Formula & Symmetry & Case & Theory & Remark & Result \\
\hline
a-InGaZnO4 (low density, 4.75 g/cc) & - & In atom (bonded to 5 O; 3.12 Å from the defect) at an O vacancy holding two H (charge +2; as one H on metal and a hydroxyl; the missing O was bonded to 1 In and 3 Zn; nearest metals Zn at 1.9 Å, In at 1.9 Å, Zn at 2.0 Å, Zn at 3.1 Å and Zn at 3.2 Å) & HSE06 on r²SCAN geometries & such values missed their lab check, which had only other elements; a learned potential made the glass & quadrupole coupling C_Q of ¹¹⁵In 141 MHz \\
alpha-quartz SiO2 & P3221 & B on Si's site next to N on O's site, charge +1, C1 symmetry, atom: the defect's N, with 1 O, 1 B and 1 Si as neighbours & r2SCAN meta-GGA & - & on-site force constant (stiffest axis, with all other atoms held) 43.6 eV/Å²; on-site force constant (middle axis, with all other atoms held) 33.6 eV/Å²; on-site force constant (softest axis, with all other atoms held) 9.62 eV/Å² \\